DFT results

Crystal; Space group; Functional; 450 nm reflectance [%]; 550 nm reflectance [%]; 633 nm reflectance [%]; 650 nm reflectance [%]
As₂Pd₆Sb; C2/m, monoclinic; r2SCAN; 54; 59; 62; 62
Ag₂AuGaZn; P2₁/m, monoclinic; r2SCAN; 70; 69; 69; 70
Fe2Co3; C2/m; r2SCAN; 51; 54; 57; 57
Ru₅SnTa₄; P4/mmm, tetragonal; r2SCAN; 54; 52; 48; 47
LaMg5Rh2; Immm; r2SCAN; 54; 60; 67; 69
PdSc; Cmcm, orthorhombic; r2SCAN; 42; 51; 55; 56
C₂Sc₃Se₂Y; P3m1, trigonal; r2SCAN; 35; 41; 40; 40
Au₂IrLa₃Mg₃; P6̄2m, hexagonal; r2SCAN; 47; 55; 65; 64